First-principles data

Calculations on MgGa2GeN4 (Pmn21) with evGW0 yield a calculated band gap of 4.2 eV.
Calculations on NaLaFe<sub>6</sub>Pt<sub>2</sub>Sb<sub>24</sub> (#148) with DD-r²SCANH with spin-orbit coupling yield a calculated band gap of 0.7 eV.
Calculations on BaSrGaTaO6 (F-43m) with PBE0 yield a calculated band gap of 6.4 eV.
In experiments on CuAl0.5Ga0.5Se2 (alloy), the band gap is 2.21 eV (single crystal, 10 K, from A exciton series, wavelength-modulated reflectivity). Calculations on Cu<sub>2</sub>GaAlSe<sub>4</sub> (#82) with DD-RSH-CAM with spin-orbit coupling yield a calculated band gap of 2.4 eV.